hexagonal Zr2NiAs2 (No. 194) by PBE => bulk modulus 138 GPa